{"formula": "amorphous indium gallium zinc oxide with an atomic ratio of In:Ga:Zn = 4:2:3", "case": "In atom (bonded to 5 O; 3.67 Å from the defect) at interstitial H (charge -1; as a hydroxyl; nearest metals In at 2.4 Å, In at 2.5 Å, Ga at 2.9 Å, Ga at 2.9 Å and In at 3.1 Å)", "xc": "DFT-r2SCAN", "remark": "such values missed their lab check, which had only other elements; a learned potential made the glass; it may ionize in a larger cell; metals trap two of the electrons, and in HSE06 such forms are almost never as stable as charge +1; includes a lasting rearrangement of the glass", "¹¹⁵In NMR quadrupolar coupling parameter C_Q [MHz]": 114, "quadrupolar asymmetry": 0.60}
{"formula": "a-InGaZnO4 at a low density of 5.24 g/cm³", "case": "In atom (bonded to 4 O; 3.29 Å from the defect) at interstitial H (charge -1; as H on metal; nearest metals Zn at 1.6 Å, Zn at 2.6 Å, Ga at 2.7 Å, Zn at 3.1 Å and In at 3.1 Å)", "xc": "LAK on r²SCAN geometries", "remark": "such values missed their lab check, which had only other elements; a learned potential made the glass; usually not the lowest form at this charge", "¹¹⁵In NMR quadrupolar coupling parameter C_Q [MHz]": 335}
{"formula": "amorphous indium gallium zinc oxide with an atomic ratio of In:Ga:Zn = 3:1:2", "case": "In atom (bonded to 6 O; to 5 O without the defect; 2.59 Å from the defect) at interstitial H (charge -1; as a hydroxyl; nearest metals In at 2.6 Å, In at 2.7 Å, In at 3.0 Å, In at 3.0 Å and In at 3.1 Å)", "xc": "HSE06 on r²SCAN geometries", "remark": "such values missed their lab check, which had only other elements; a learned potential made the glass; the structure isn't a minimum in HSE06; it may ionize in a larger cell; metals trap two of the electrons, and in HSE06 such forms are almost never as stable as charge +1; includes a lasting rearrangement of the glass", "¹¹⁵In NMR quadrupolar coupling parameter C_Q [MHz]": 176}
{"formula": "amorphous In-Ga-Zn oxide (In:Ga:Zn = 3:1:1)", "case": "In atom (bonded to 6 O; 2.80 Å from the defect) at an O vacancy holding one H (charge -1; as H on metal; the missing O was bonded to 3 In and 1 Ga; nearest metals Ga at 1.4 Å, In at 2.0 Å, In at 2.5 Å, In at 3.6 Å and Ga at 3.9 Å)", "xc": "LAK on r²SCAN geometries", "remark": "such values missed their lab check, which had only other elements; a learned potential made the glass; metals trap two of the electrons, and in HSE06 such forms are almost never as stable as charge +1", "¹¹⁵In NMR quadrupolar coupling parameter C_Q [MHz]": 153}
{"formula": "amorphous indium gallium zinc oxide with an atomic ratio of In:Ga:Zn = 1:3:2", "case": "In atom (bonded to 6 O at 2.11 to 2.28 Å), defect-free, quenched sample 5", "xc": "LAK on r²SCAN geometries", "remark": "such values missed their lab check, which had only other elements; a learned potential made the glass", "¹¹⁵In NMR quadrupolar coupling parameter C_Q [MHz]": 115}
{"formula": "amorphous indium gallium zinc oxide with an atomic ratio of In:Ga:Zn = 2:1:1", "case": "In atom (bonded to 6 O at 2.14 to 2.27 Å), defect-free, quenched sample 6", "xc": "LAK on r²SCAN geometries", "remark": "such values missed their lab check, which had only other elements; a learned potential made the glass", "¹¹⁵In NMR quadrupolar coupling parameter C_Q [MHz]": 97}
{"formula": "amorphous indium gallium zinc oxide with an atomic ratio of In:Ga:Zn = 2:1:2", "case": "In atom (bonded to 6 O; to 5 O without the defect; 2.87 Å from the defect) at interstitial H (charge -1; as a hydroxyl; nearest metals Zn at 2.4 Å, In at 2.5 Å, Zn at 2.7 Å, Zn at 2.7 Å and In at 2.9 Å)", "xc": "LAK on r²SCAN geometries", "remark": "such values missed their lab check, which had only other elements; a learned potential made the glass; metals trap two of the electrons, and in HSE06 such forms are almost never as stable as charge +1; includes a lasting rearrangement of the glass; the sign means little, as η is near 1", "¹¹⁵In NMR quadrupolar coupling parameter C_Q [MHz]": -237}
{"formula": "glassy In2O3", "case": "In atom (bonded to 5 O; 3.99 Å from the defect) at an O vacancy holding one H (charge +1; as H on metal; the missing O was bonded to 3 In; nearest metals In at 1.9 Å, In at 2.0 Å, In at 2.9 Å, In at 3.6 Å and In at 3.7 Å)", "xc": "DFT-r2SCAN", "remark": "such values missed their lab check, which had only other elements; a learned potential made the glass", "¹¹⁵In NMR quadrupolar coupling parameter C_Q [MHz]": 233, "quadrupolar asymmetry": 0.87}